DFT results

Q: What does VASP (PBEsol with hybrid band edges) give for germanium (dopant: gallium, concentration: 10^20.5 atoms/cm³, growth temperature: 900 °C) (remark: in holes, at the solubility limit)?
A: The doping limit in cm⁻³ (log10) is 20.67.